First-principles data

Formula & Space group & Case & Theory & Remark & Result \\
\hline
Mg8ScPt6 & R-3 & - & optB88-vdW & doubtful: it includes the strain energy of another functional's geometry & enthalpy of formation -0.82 eV per atom \\
monoclinic K$_{2}$HSBr & #11 & Ba dopant on a K site (7-fold site), 1 of 12 replaced & DFT (PBEsol) & - & unit cell dimension a 6.554 Å; unit-cell edge length b 4.763 Å; length of lattice vector c 8.962 Å; average distance from the dopant site to its 7 nearest neighbors 3.171 Å; per-atom volume change ΔV/V$_{0}$ 1.184 % \\
triclinic MgCu$_{3}$Zn$_{9}$ & #2 & neutral Mg-on-Zn antisite defect (14-fold site), 26-atom host supercell & vdW-DF-C09 & - & density of states within about 0.4 eV of the Fermi energy 0.275 states/eV per atom \\
orthorhombic RuAgO$_{3}$ & #47 & neutral O vacancy (2-fold site), supercell size: 30 atoms, reference: pure elements & DFT (r2SCAN) & - & formation energy 3.56 eV \\
tetragonal Ca$_{4}$Zn$_{3}$In & #139 & - & DFT (PBEsol) & - & bulk modulus 38 GPa \\
SnSeTe & P21/m & - & rVV10 & - & volume per atom 31.7 A^3/atom \\
tetragonal CaLa$_{2}$In$_{9}$ & #123 & neutral In vacancy (site 4 of 4), supercell size: 24 atoms, reference: pure elements & AM05 & doubtful: it includes the strain energy of another functional's geometry & formation energy 1.27 eV \\
tetragonal W$_{2}$Ir$_{9}$Pd & #123 & - & DFT (r2SCAN) & - & unit cell dimension a 3.874 Å; length of lattice vector c 11.56 Å \\
monoclinic Cu$_{2}$ZrSSeTe & #12 & (001) surface plane, slab thickness = 7.0 Å & DFT (r2SCAN) & - & calculated E$_{gap}$ 0.37 eV \\
half-Heusler TiPtGe & F-43m & Ta substituting for Ge, 1 in 8 & hybrid DFT (HSE06) & doubtful: it includes the strain energy of another functional's geometry & substitutional energy 3.79 eV \\
orthorhombic Zn$_{3}$MoN$_{4}$ & #31 & S dopant on a N site (site 2 of 3), 1 of 16 replaced & DFT (PBEsol) & - & net spin magnetic moment per cell 1 Bohr magnetons; largest on-site spin moment 0.359 Bohr magnetons \\
AgCu3In & P-1 & neutral Cu-on-In antisite, 30-atom cell, from the pure elements & DFT (r2SCAN) & - & formation energy 0.44 eV \\